* the (11-21)[1-100] symmetric tilt grain boundary in hcp Ru, pulled along its normal at 0 K with the lateral lattice held, 40-site bicrystal 4.7 Å across at its narrowest with boundaries 13 Å apart, 450 eV cutoff, strain counted from the clean bicrystal's length: r²SCAN distance between the Ru-Ru neighbours that the load stretches most (at 0% strain) 2.71 Å, radius of the largest void, to the nearest nucleus (at 0% strain) 1.9 Å